Calculated properties

Q: What does PBEsol on HSE06 geometries give for a calcium-for-aluminum substitution complexed with a nitrogen-for-oxygen substitution (Ca_Al–N_O) in α-Al₂O₃ (charge -1, spin 1/2, about C1 symmetry, nucleus: Al with 5 O at 1.88 to 1.97 Å and 1 N at 1.96 Å, 1.96 Å from the atom with the most spin) (remark: the isotropic part lacks core polarization)?
A: The a_iso(²⁷Al) is -19.6 MHz and the axial part b of the aluminum-27 hyperfine interaction (A∥ = A_iso + 2b) is 1.03 MHz.